{"formula": "gas-phase dissociation FeCpCl(CO)2⁺ → FeCp(CO)2 + Cl⁺", "xc": "ωB97M-V//ωB97X-D3(BJ)", "remark": "not checked against measurements", "dissociation energy D_0 [eV]": 8.46}
{"formula": "rutile-type TiO2 with 2 substitutional Al on the Ti sublattice and 1 vacancy on the O sublattice per 8-formula-unit cell", "case": "(110) film commensurately strained to a IrO2 substrate, minimum-energy configuration among those examined, Cm symmetry", "xc": "r²SCAN+rVV10", "remark": "not checked against measurements", "average length of the bonds to aluminum [Å]": 1.893, "shortest Al–ligand distance [Å]": 1.814, "effective number of nearest neighbors around Al": 5.4, "greatest distance of any Al atom from its ideal site [Å]": 0.34, "average length of the bonds to titanium [Å]": 1.922, "shortest Ti–ligand distance [Å]": 1.785}
{"formula": "the gas-phase dissociative electron attachment e⁻ + SnH(NH2) → SnH⁻ + NH2", "xc": "CCSD(T)//ωB97X-D3(BJ)", "remark": "not checked against measurements", "thermochemical threshold at 0 K [eV]": 2.02}
{"formula": "half-Heusler SnInLi", "sg": "F-43m", "case": "after r2SCAN structural relaxation", "xc": "r²SCAN + spin-orbit coupling", "remark": "its Fermi surface is small, so slight doping could change this greatly", "ρ₀λ product (constant mean free path approximation) [×10⁻¹⁶ Ω m²]": 194}
{"formula": "surface step Al(Me-amd)(CH3)2(ads) → Al(Me-amd)(CH3)(ads) + CH3(ads) on the Al/Rh termination of RhAl(110)", "case": "Me-amd: N,N'-dimethylacetamidinate", "xc": "rev-vdW-DF2", "remark": "this method missed its lab check", "forward barrier Ea,fwd, referenced to the adsorbed reactant [eV]": 0.16, "transition-state energy referenced to the vapor-phase reactant [eV]": -1.51}
{"formula": "AlNi", "sg": "Pm-3m", "case": "vacancy-mediated migration of Pd, substituting for Al, as a complex with a vacant Al site", "xc": "r²SCAN", "net atomic charge of Pd from Bader analysis, lowest-energy state [e]": -1.01, "Pd magnetic moment in the lowest-energy configuration [μB]": 0.0, "relaxation volume in the lowest-energy state [Å^3]": -5.3, "nearest palladium-nickel separation in the lowest-energy state [Å]": 2.58, "nearest palladium-aluminum separation in the lowest-energy state [Å]": 2.64}
{"formula": "second transition state in the aqueous cleavage of the Si-O bond of Si(OH)3-OZr(OH)3 (a cluster model of a silicate of Zr) by water (helped by H3PO4)", "case": "3 further explicit waters, etchant at 1 mol/L, associative path; at this point: H transfer", "xc": "B3LYP-D4/C-PCM", "Si–O distance to the leaving group [Å]": 1.709, "abs(ν_imag) [cm⁻¹]": 627}
{"formula": "the reaction Si2Cl6* → SiCl2SiCl3* + Cl* on Ni-terminated δ-Ni2Si(100) (axes b < a < c)", "xc": "rev-vdW-DF2", "remark": "the saddle is mainly another motion than the bond's breaking", "Cl-Si bond length in the transition state (breaking bond) [Å]": 2.10, "magnitude of the imaginary vibrational wavenumber at the saddle point, slab kept rigid [cm⁻¹]": 98, "q_Bader(ads) at the TS [e]": -0.15, "ΔZPE‡ (forward) [eV]": -0.01}
{"formula": "underdense amorphous InGaZnO4 of density 5.53 g/cm³", "case": "O atom (bonded to 3 In and 1 Zn; 3.69 Å from the defect) at interstitial H (charge -1; as a hydroxyl; nearest metals In at 2.6 Å, In at 2.7 Å, In at 2.9 Å, Ga at 3.1 Å and In at 3.3 Å)", "xc": "HSE06 on r²SCAN geometries", "remark": "such values missed their lab check; a learned potential made the glass; metals trap two of the electrons, and in HSE06 such forms are almost never as stable as charge +1", "¹⁷O quadrupole coupling C_Q (eQV_zz/h) [MHz]": 2.23}
{"formula": "fluorine replacing one host atom in the outermost plane of the molybdenum (100) surface", "case": "F moves off-site on relaxation", "xc": "BEEF-vdW on rescaled rev-vdW-DF2 geometries", "remark": "the same calculation in rev-vdW-DF2 missed its lab check on pure metals; metastable, as the impurity lies lower away from the site", "energy to replace one molybdenum atom with fluorine, referred to gaseous HF less half a molecule of H2 and to solid molybdenum [eV]": -0.45, "segregation energy E_seg with respect to the same type of site at a depth of 4.6 Å (negative if this site is favoured) [eV]": -4.65}
{"formula": "NF3/wurtzite ZnO(10-10) adsorption system, fluorinated surface with 11.9 fluorine atoms/nm²", "case": "molecularly adsorbed at 0.75 per nm²", "xc": "RPBE-D3//r²SCAN+rVV10", "remark": "not checked against measurements; the surface is metastable, as it has a lower form; at best metastable, as a reacted form is lower in r2SCAN+rVV10", "Ead (negative values indicate attraction to the surface) [eV]": -0.02}
{"formula": "a-In–Ga–Zn–O with cation ratio In:Ga:Zn = 1:3:2", "case": "In atom (bonded to 6 O; 3.04 Å from the defect) at interstitial H (charge -1; as H on metal; nearest metals Zn at 1.6 Å, Ga at 2.2 Å, Zn at 2.7 Å, Ga at 2.9 Å and In at 3.0 Å)", "xc": "r²SCAN", "remark": "not checked against measurements; a learned potential made the glass; usually not the lowest form at this charge; without the cell's charged background, about 0.2 eV higher per unit of positive charge; with the core hole its sign may differ", "initial-state ΔBE(In 1s) vs. the In mean in the defect-free film [eV]": -0.02, "initial-state In 1s core-level shift (CLS) from the same atom's binding energy in the pristine structure [eV]": -0.07}
{"formula": "antipolar orthorhombic (Pbca) ZrO2 with La on 12.5% of the cation sites and compensating vacancies on 3.12% of the O sites, with the dopants clustered on neighbouring sites", "case": "Zr28La4O62 cell at its equilibrium lattice parameters", "xc": "r²SCAN+rVV10", "remark": "not checked against measurements", "shortest axis of the pseudocubic unit cell [Å]": 5.104, "intermediate edge length of the pseudocubic cell [Å]": 5.188, "length of the longest pseudocubic cell edge [Å]": 5.300}
{"formula": "SiO2 on InGaZnO4 (both amorphous)", "case": "O atom (bonded to 1 Ga at 1.83 Å, 1 Zn at 2.03 Å and 1 In at 2.15 Å; 2.7 Å from the defect's centre; 3.9 Å into the amorphous InGaZnO4 from the interface) at an O vacancy with added H (charge +3; 1.8 Å into the amorphous InGaZnO4 from the interface) in a stack", "xc": "r²SCAN ΔSCF on HSE06 geometries", "remark": "atoms' shifts narrowly missed their lab check; one small model of the interface; includes a wider rearrangement of the stack; atoms move off their sites; the passivant doesn't stay bonded at the defect", "O 1s CLS vs. mean BE inside defect-free a-InGaZnO4 [eV]": 0.49}
{"formula": "bare (111) face of Pt", "case": "one impact of a neutral 14.3 eV Xe atom, incidence angle 45° from the surface normal, impact parameters 1.53 and 1.54 Å to two top-layer Pt atoms, slab at 0 K, depth measured from the topmost host atom, positive inward", "xc": "r²SCAN molecular dynamics", "remark": "one trajectory, not a mean", "projectile–nearest-atom separation at 86.7 fs [Å]": 2.07, "projectile–nearest-atom separation at 90.3 fs [Å]": 2.09, "projectile–nearest-atom separation at 128.8 fs [Å]": 2.39, "projectile–nearest-atom separation at 184.9 fs [Å]": 3.19, "projectile–nearest-atom separation at 239.8 fs [Å]": 4.06, "projectile–nearest-atom separation at 276.5 fs [Å]": 4.77}
{"formula": "Si(100)-(2×1), with one H on each dimer atom", "case": "C atom (in C7H10Ru; bonded to H, 2 C and Ru; one of 4 alike) of the adsorbed product of the step Si-H* + Ru(EtCp)(dmpd) → Si-Ru(EtCp)* + Hdmpd (dmpd = 2,4-dimethylpentadienyl), coverage 0.85 per nm²", "xc": "r²SCAN on r²SCAN+rVV10 geometries", "remark": "the product may have lower forms", "C Bader charge (ground state) [e]": -0.09, "Bader atomic charge q(C) in the core-hole final state, hole charge counted [e]": -1.20, "screening electrons gained by the adsorbate with the core hole (Bader count, which overstates charge transfer)": 0.43, "initial-state ΔBE(C 1s) range across like atoms (max − min) [eV]": 0.10}